Within GLLB-SC, ZrSiC2 (space group P6_3mc, no. 186) is found to have a hole effective mass (harmonic mean over directions) of 0.942 m0.
Pb2ZrGeN4 (space group Cm) (-2% biaxial strain in the (100) plane) was studied in DFT-PBEsol, where its hole effective mass (harmonic mean over directions) equals 0.701 m0, its energy difference ΔE with respect to the unstrained lattice equals 6.373 meV atom⁻¹ and its average of the two in-plane principal stresses (tension taken as positive) equals -3.041 GPa.
Within rSCAN, ordered Hf0.5Zr0.25Ti0.25O2 (space group Pmm2, no. 25) (remark: doubtful) is found to have a hole effective mass (harmonic mean over directions) of 1.262 m0.
Within DFT-PBE, SnWO5 (space group I4mm, no. 107) (under an applied pressure of 6 GPa) (remark: doubtful) is found to have a hole effective mass (harmonic mean over directions) of 1.532 m0.
Within DFT-PBE, ordered Mg0.5Zn0.5Al2O4 (space group F-43m, no. 216) (remark: doubtful) is found to have a hole effective mass (harmonic mean over directions) of 1.078 m0.
Within DFT-PBEsol, ordered Ba0.5Sr0.5TiO3 (space group Fm-3m, no. 225) (-4.5% uniaxial deformation along [111]) is found to have a hole effective mass (harmonic mean over directions) of 1.137 m0, an energy difference ΔE with respect to the unstrained lattice of 24.98 meV atom⁻¹ and a uniaxial normal stress (compression negative) of -14.42 GPa.
Within DFT (LDA), ordered Sn0.25Ge0.75O2 (space group C2/m, no. 12) (-1% uniaxial deformation along [001]) is found to have a hole effective mass (harmonic mean over directions) of 1.306 m0, an energy difference ΔE with respect to the unstrained lattice of 0.552 meV atom⁻¹ and a uniaxial normal stress (compression negative) of -1.688 GPa.
Sn3SO6 (space group P2_1/m, no. 11) was studied in mBJ (remark: doubtful), where its hole effective mass (harmonic mean over directions) equals 2.064 m0.